First-principles data

r²SCAN+rVV10 run on aminated m-HfO2(001) with 3.8 bridging NH2/nm² and 3.8 bridging OH/nm², reaction O-H* + MoO2Cl2 → O-MoO2Cl* + HCl, 1.06 nm² supercell (remark: the saddle may be that of another motion; the slab has a lower form) finished: q_Bader of the reacting H atom at the transition state = 0.62 e, q_Bader of the reacting Mo atom at the transition state = 2.47 e, q_Bader of the reacting Cl atom at the transition state = -0.47 e